{"compound": "Ir4ErB4", "space_group": "P4_2/nmc", "method": "DFT-PBE", "bulk modulus K [GPa]": 262}